Simulation summary

crystal  case  functional  remark  length of the new Si-Si bond in the product [Å]
4H-SiC(0001), with one H on each top Si atom  reaction Si-H* + SiH3(NiPr2) → Si-SiH3* + HNiPr2 (ligand exchange on a hydrogen-ended surface), 0.98 nm² cell  r²SCAN+rVV10  on the hexagonally stacked one of this polytype's two terraces  2.39